Calculated properties

DFT-PBEsol run on Ni2Co4Al3 [P-3m1] finished: total magnetic moment per atom = 0.5 μB/atom
DFT-r2SCAN run on InCr4NiSe8 [F-43m], +2.25% uniaxial strain along [001], other dimensions held (remark: doubtful: the run may have ended in a false, metastable or unconverged electronic or spin state) finished: DOS near E_F (about ±0.4 eV) = 0.290 states/eV per atom, E_strain = 1.146 meV per atom
DFT-PBEsol run on ZnGa3 intermetallic [P4/mmm, tetragonal], under uniaxial strain of +1% in the [110] direction finished: DOS near E_F (about ±0.2 eV) = 0.397 states/eV per atom, Fermi-surface average of v_F = 11.90 10⁵ m/s, σ_uniaxial (tensile > 0) = 0.883 GPa
HSE12s run on Nb8Au [I4/mmm], -1% biaxial strain in the (001) plane finished: DOS near E_F (about ±0.2 eV) = 0.746 states/eV per atom, E_strain = 2.960 meV per atom, half-trace of the in-plane stress tensor (compression negative) = -2.697 GPa
DFT-r2SCAN run on Cr2BiTe6 (chromium bismuth telluride) [P-31m, trigonal], (0001)-layered antiferromagnetic order (remark: doubtful: it includes the strain energy of another functional's geometry) finished: energy difference ΔE relative to the ferromagnetically initialised solution = -88.39 meV per Cr atom
r²SCAN+rVV10 run on C4H9N [P21/c, monoclinic] finished: calculated minimum direct band gap = 4.493 eV
vdW-DF-cx run on WMo3CrC5 (tungsten molybdenum chromium carbide) [Amm2, orthorhombic] finished: DOS near E_F (about ±0.2 eV) = 0.234 states/eV per atom
DFT (LDA) run on Ti3Co3GeSi2 [P-6, hexagonal] (remark: doubtful: it includes the strain energy of another functional's geometry) finished: ΔH_f = -0.8 eV per atom
WC run on Co3Cu3Sn2 intermetallic [Pmmm, orthorhombic] finished: total magnetic moment per atom = 0.2 μB/atom
WC run on VS [P63mc], spins parallel finished: DOS near E_F (about ±0.4 eV) = 0.840 states/eV per atom, spin polarisation near the Fermi level = -4.04 %, maximum local spin moment = 1.823 Bohr magnetons
PBEsol+DMFT run on Pd3In2 intermetallic [P-3m1, trigonal] finished: largest screened d-shell local moment in the paramagnetic phase = 0.022 Bohr magnetons, maximum instantaneous local moment of a d shell = 0.664 Bohr magnetons, effective mass enhancement = 1.020
DFT-HSE06 run on Cu6PbWS8 (copper lead tungsten sulfide) [F-43m, cubic] finished: calculated band gap = 0.8 eV
DFT-PBEsol run on Cs2TeO2F4 [I4/mmm, tetragonal], at 2 gigapascals finished: calculated minimum direct band gap = 3.257 eV
EAM (force field) run on TaNi7 intermetallic [C2/m, monoclinic] finished: Hill shear modulus = 84.07 GPa, VRH Young's modulus = 220.5 GPa, Voigt-Reuss-Hill Poisson ratio ν_VRH = 0.311, longitudinal acoustic velocity (polycrystalline average) = 5.340 km/s, polycrystalline transverse sound velocity = 2.794 km/s, Debye temperature from elastic constants = 413.4 K
DFT-r2SCAN run on Zr2Au4Cd3 intermetallic [P-3m1, trigonal] finished: single-crystal elastic constant C33 = 175.4 GPa, single-crystal elastic constant C44 = 27.59 GPa, Voigt-Reuss-Hill Poisson ratio ν_VRH = 0.382, longitudinal acoustic velocity (polycrystalline average) = 3.603 km/s, polycrystalline transverse sound velocity = 1.577 km/s, Debye temperature from elastic constants = 197.4 K
DFT-PBEsol run on Sc3VIr4 intermetallic [R-3m, rhombohedral] finished: calculated band gap = 0.0 eV
PET-OMat-S (machine-learned potential) run on La2MnAlSe6 (lanthanum manganese aluminum selenide) [Fm-3m, cubic] finished: lowest zone-centre optic mode frequency (negative when imaginary) = -103.2 cm⁻¹
PET-MAD-S 1.6 (machine-learned potential) run on InAlB2P4 [P3m1, trigonal] finished: ΔH_f = -0.1 eV per atom
SevenNet-l3i5 (machine-learned potential) run on Ba3SrMg4 intermetallic [P4/mmm, tetragonal], under uniaxial strain of -1.5% in the [001] direction finished: volume = 40 Å³ per atom
rVV10 run on C3H3BrN2O3 [P21/m, monoclinic], (100) in-plane biaxial strain of +1% finished: E_strain = 0.242 meV per atom, half-trace of the in-plane stress tensor (compression negative) = 0.324 GPa
DFT-r2SCAN run on ZrSi2-type HfGe2, uniaxial [001] strain of +2%, laterally clamped finished: calculated band gap = 0.0 eV; vs expt.: unstrained HfGe2 (Cmcm): band gap = 0 eV (a metal, no gap)
DFT-r2SCAN run on Cs2HgSe2 (cesium mercury selenide) [C2/m, monoclinic], (001) in-plane biaxial strain of -1.2% (remark: doubtful) finished: harmonic average of the effective mass of holes over crystal directions = 0.850 m0, half-trace of the in-plane stress tensor (compression negative) = -0.306 GPa
PET-OMat-S (machine-learned potential) run on Sr2Sb2O7 [C2/m, monoclinic] (remark: without LO-TO splitting) finished: highest phonon wavenumber at q = 0 (without LO–TO splitting) = 780 cm⁻¹
SevenNet-0 (machine-learned potential) run on NaTbO2 (sodium terbium oxide) [C2/m, monoclinic], P2/m chemical order, 50% hetero-pairs finished: total energy with respect to the R-3m-ordered phase = -0.001 meV per atom